DFT results

Q: What does LDA give for Ga6AlInO12 (P1)?
A: The E_form is -2.3 eV per atom.

Q: What does LDA give for TiGePTe2 (R3m, rhombohedral)?
A: The E_form is -0.4 eV per atom.

Task: estimate the SCAN result for Zr2TiWSi8 (C222, orthorhombic) (remark: doubtful: it includes the strain energy of another functional's geometry).
Answer: E_form -0.4 eV per atom

In experiments on CuBr2 (C2/m), the formation enthalpy is -139 kJ/mol (298 K).
Q: What does PBE+D3(BJ) give for CuBr2 (C2/m)?
A: The E_form is -0.5 eV per atom.

Q: What does optB88-vdW give for ZnSiN2 (R3m, rhombohedral) (remark: doubtful: it includes the strain energy of another functional's geometry)?
A: The E_form is -0.8 eV per atom.

Q: What does PBEsol give for HfSn3O8 (I-42m, tetragonal) (remark: doubtful: it includes the strain energy of another functional's geometry)?
A: The E_form is -2.1 eV per atom.

Q: What does PBE give for TaVN2 (P31m)?
A: The E_form is -1.1 eV per atom.

Task: estimate the MACE-MPA-0 (machine-learned potential) result for Hf2TiSe6 (C2/m, monoclinic) (remark: doubtful: it includes the strain energy of another functional's geometry).
Answer: E_form -1.3 eV per atom